Computed values

We ran DFT (r2SCAN) on a (110) film of Ir2ZnAl (about 13 Å thick, with Sc for the outermost Ir) and found that its work function Φ is 2.75 eV.
When tetragonal C₄NbTa₂W in P4mm, no. 99 is calculated with r2SCAN+SOC, the density of states N(E) averaged over approximately EF ± 0.2 eV is 0.346 states/eV per atom.